DFT results

Calculations on the reaction Si3H8* → SiH3SiH2* + SiH3* on Si-terminated PtSi(011) (axes b < a < c) precovered with 15.8 Si per nm² (slab cell with a surface area of 1.58 nm²) with rev-vdW-DF2 (remark: this method missed its lab check on clean surfaces' barriers; the surface itself rearranges; the layer rearranges into a lower form than its reference; the search may have missed a lower arrangement of the layer) yield an activation barrier for the back reaction starting from separately adsorbed products of 2.47 eV.

Calculations on the HCHO* → HCO* + H* step on ruthenium(0001) carrying 1.9 preadsorbed 1,3-cyclohexadiene (chd) molecules per nm² (1.59 nm² cell, chd: 1,3-cyclohexadiene) with optB88-vdW//rev-vdW-DF2 (remark: the same calculation in rev-vdW-DF2 missed its lab check on clean surfaces' barriers; an adsorbed state may be short-lived) yield an activation barrier for the back reaction starting from separately adsorbed products of 0.39 eV.

Calculations on the reaction HCl* → Cl* + H* on Ru/Si-terminated CsCl-type RuSi(110) precovered with 3.1 Cl per nm² (slab cell with a surface area of 0.97 nm²) with RPBE//rev-vdW-DF2 yield an activation barrier for the back reaction starting from separately adsorbed products of 0.94 eV and a ΔΔE_TS (covered − clean, each vs. gas phase) of 0.02 eV.

With RPBE//rev-vdW-DF2, we obtain for the reaction SiH3CH3* → SiH2CH3* + H* on Si-terminated NbSi2(10-12) precovered with 7.8 CH3 per nm² (1.53 nm² cell) (remark: the surface itself rearranges; the layer rearranges into a higher form than its reference, and a lower one may exist; an adsorbed state may be short-lived; the barrier may be far too high, as the path may not begin at the reactant's lowest pose; may include a further rebuilding of the surface) an activation barrier for the back reaction starting from separately adsorbed products of 0.85 eV.